Simulation summary

According to r²SCAN, the (001) surface plane of orthorhombic MnPd₂ in Pnma has a specific surface energy of 1.75 J m-2.
According to r²SCAN, the (001) surface plane of orthorhombic Be₂Br₄S₂Si in Fdd2 has a specific surface energy of 0.03 J m-2.